First-principles data

At the PBE+U level, Eu2Cu9Mn3As7 (space group Pm) shows a magnetic moment of 0.47 μB/atom.
At the HSE06@PBE level, WMoO6 (space group Fm-3m) (+2.4% biaxial strain in the (001) plane) (remark: doubtful: the smearing may have much effect on the result) shows a calculated band gap of 1.60 eV.
At the LDA level, greenockite (cadmium sulphide) (+3% biaxial strain in the (0001) plane) shows an energy relative to the unstrained cell of 13.70 meV/atom and a mean in-plane stress, positive in tension of 3.033 GPa.
According to HSE06, ScCdInO4 (space group R3m) (at 2.5 GPa) has a calculated band gap of 2.75 eV.